Calculated properties

PBE predicts that Ta3Hf3Ti2Si8 (space group Pmm2) (remark: doubtful: the cell and its end members may not have kept one structure) has an E_mix (ref. Ta3Ti5Si8 and Ta3Hf5Si8, both Pmm2) of 6.969 meV per atom. r²SCAN predicts that Ta3HfTi4Si8 (space group No. 25) (remark: doubtful: it includes the strain energy of another functional's geometry) has an E_mix (ref. Ta3Ti5Si8 and Ta3Hf5Si8, both Pmm2) of 8.188 meV per atom.